Calculated properties

α-cristobalite SiO2(101) with 4.9 Si-H per nm², surface Si atom (bonded to 4 O; 1.5 Å below the surface's top heavy atom; one of 4 alike)
functional: PBEsol ΔSCF on r2SCAN+rVV10 geometries
remark: its lab check passed, but had no case like this
silicon 2p3/2 ionisation energy referred to the vacuum level and calibrated against one measured line: 108.13 eV

bare Si(100), with buckled dimers (p(2×2)), surface Si atom (bonded to 3 Si, and to N of the adsorbate; 0.3 Å below the adsorbate-free surface's top heavy atom; one of 2 alike) beside intact adsorbed Ta(NMe2)5, coverage 0.85 per nm²
functional: r2SCAN ΔSCF on r2SCAN+rVV10 geometries
remark: its lab check passed, but had no case like this; partly dissociated, with a bond stretched by over 18%; at best metastable, as a reacted form is lower
silicon 2p3/2 ionisation energy referred to the adsorbate-free surface's vacuum level after calibration against a single measured line: 104.96 eV
Si 2p3/2 core-level shift with respect to the substrate line: 0.71 eV
initial-state contribution to the Si 2p3/2 core-level shift relative to the substrate peak: 0.63 eV
ΔBE_final(Si 2p3/2) vs. substrate peak: 0.08 eV